Computed values

Formula & Symmetry & Method & Remark & Result \\
\hline
InNi electrode on ZrO$_2$ & - & r²SCAN & a learned potential made the glass; this method failed a lab check: effective work function on HfO₂ & Φ$_m$,eff 4.10 eV \\
cubic AgCl(110)/rhombohedral B$_6$P(01$\bar{1}$2) heterostructure & - & r2SCAN+rVV10 with HSE06 band edges & - & band offset VBM(AgCl) − VBM(B$_6$P) -0.147 eV; band offset CBM(AgCl) − CBM(B$_6$P) -0.991 eV \\
rhombohedral RbLaO$_2$(0001)/hexagonal WS$_2$(0001) heterostructure & - & r2SCAN+rVV10 with HSE06 band edges & - & band offset VBM(RbLaO$_2$) − VBM(WS$_2$) 0.513 eV; band offset CBM(RbLaO$_2$) − CBM(WS$_2$) 3.75 eV \\
fcc Cu(100) on a tetragonal ThOTe(001) substrate & - & r2SCAN+rVV10 & this method failed a lab check: work of separation & separation work 1.04 J/m^2 \\
Pnma YCuS2(100) on P-4m2 AlInAs2(100) [zincblende (110)] & - & r2SCAN+rVV10 with HSE06 band edges & - & band offset VBM(YCuS$_2$) − VBM(AlInAs$_2$) -1.10 eV; band offset CBM(YCuS$_2$) − CBM(AlInAs$_2$) 0.156 eV \\
tetragonal TeO$_2$(110)/trigonal Tm$_2$O$_2$S(0001) heterostructure & - & r2SCAN+rVV10 with HSE06 band edges & 4f levels left out & band offset VBM(TeO$_2$) − VBM(Tm$_2$O$_2$S) -0.701 eV; band offset CBM(TeO$_2$) − CBM(Tm$_2$O$_2$S) -0.707 eV \\
monoclinic NbAs$_2$(20$\bar{1}$) on a cubic BaO(100) substrate & - & r2SCAN+rVV10 & this method failed a lab check: work of separation & separation work 0.533 J/m^2 \\
rhombohedral SnSb$_2$Te$_4$(0001)/cubic GeTe(111) heterostructure & - & r2SCAN+rVV10 with HSE06 band edges & - & band offset VBM(SnSb$_2$Te$_4$) − VBM(GeTe) -0.336 eV; band offset CBM(SnSb$_2$Te$_4$) − CBM(GeTe) -0.399 eV \\
bcc Na(110) on a tetragonal W$_5$Si$_3$(101) substrate, coincidence cell 3 & - & r2SCAN+rVV10 & - & separation work 1.48 J/m^2; shortest interfacial contact distance 2.93 Å; contact potential difference (CPD) -1.90 eV \\
P4/mmm TiAl(001) on Fm-3m CrN(100) & - & r2SCAN+rVV10 & - & shortest interfacial contact distance 2.03 Å; interface dipole (ID) 1.06 eV \\
film of Ta(110) on Al-terminated Ti$_3$AlC$_2$(0001) (312 MAX type) & - & r2SCAN+rVV10 & - & ideal work of separation (W$_{sep}$) 4.11 J/m^2; work of adhesion W$_{ad}$ (at most 2γ_metal) 4.11 J/m^2; wetting angle θ 64.1 degrees; vertical distance across the interface 2.28 Å \\
tetragonal Sr$_4$P$_2$O(001)/tetragonal CdZnTe$_2$(100) [zincblende (110)] heterostructure & - & r2SCAN+rVV10 with HSE06 band edges & - & band offset VBM(Sr$_4$P$_2$O) − VBM(CdZnTe$_2$) 0.178 eV; band offset CBM(Sr$_4$P$_2$O) − CBM(CdZnTe$_2$) 0.554 eV \\
trigonal MgO$_2$H$_2$(0001) on a hexagonal WS$_2$(0001) substrate & - & r2SCAN+rVV10 & - & separation work 0.310 J/m^2; shortest interfacial contact distance 2.76 Å; interface dipole (ID) -0.386 eV \\
Y$_6$C$_3$Se$_2$ & C2/m, No. 12 & r²SCAN & - & energy liberated by reaction with solid Al 1.06 eV per Al atom; mass of Al taken up in step 1 relative to initial sample mass 2.1 % \\
α2-Ti$_3$Al(0001) on an orthorhombic LaYO$_3$(110) substrate & - & r2SCAN+rVV10 & - & shortest interfacial contact distance 2.01 Å; interface dipole (ID) 3.40 eV \\
anti-ThCr2Si2-type Gd$_2$BiO$_2$(001) on a hexagonal Hf(0001) substrate & - & r2SCAN+rVV10 & - & separation work 3.00 J/m^2; shortest interfacial contact distance 2.87 Å; contact potential difference (CPD) 0.772 eV \\
R3c BaB2O4(11-20) on Fm-3m PbSe(111) & - & r2SCAN+rVV10 & - & separation work 0.788 J/m^2; shortest interfacial contact distance 2.45 Å; interface dipole (ID) -0.882 eV \\
orthorhombic ZrGeTe$_4$(010) on a cubic Ge(110) substrate & - & r2SCAN+rVV10 & - & separation work 0.621 J/m^2; shortest interfacial contact distance 2.74 Å; interface dipole (ID) -0.333 eV \\
cubic YP(100)/cubic SiGe(110) contact & - & r2SCAN+rVV10 with HSE06 band edges & this method failed a lab check: a barrier's change between two metals on one substrate & Schottky barrier height for electrons 0.736 eV; Schottky barrier height for holes 0.272 eV \\
orthorhombic Ca$_2$Ge(100)/zinc-blende AlSb(111)B heterostructure, coincidence cell 2 & - & r2SCAN+rVV10 with HSE06 band edges & - & band offset VBM(Ca$_2$Ge) − VBM(AlSb) 0.756 eV; band offset CBM(Ca$_2$Ge) − CBM(AlSb) -0.104 eV \\
hexagonal InGaO$_3$(0001)/trigonal ZrSe$_2$(0001) heterostructure & - & r2SCAN+rVV10 with HSE06 band edges & - & band offset VBM(InGaO$_3$) − VBM(ZrSe$_2$) -2.01 eV; band offset CBM(InGaO$_3$) − CBM(ZrSe$_2$) 0.442 eV \\
trigonal ZrSe$_2$(0001) on a tetragonal SnO$_2$(100) substrate & - & r2SCAN+rVV10 & - & separation work 0.307 J/m^2; shortest interfacial contact distance 3.10 Å; interface dipole (ID) -0.525 eV \\
cubic LaH$_2$(111) on a tetragonal TeO$_2$(110) substrate & - & r2SCAN+rVV10 & this method failed a lab check: work of separation & separation work 2.40 J/m^2 \\
pyrochlore Bi$_2$Ir$_2$O$_7$(100)/tetragonal PtS(101) contact & - & r2SCAN+rVV10 with HSE06 band edges & this method failed a lab check: a barrier's change between two metals on one substrate & Schottky barrier height for electrons 0.902 eV; Schottky barrier height for holes 0.665 eV \\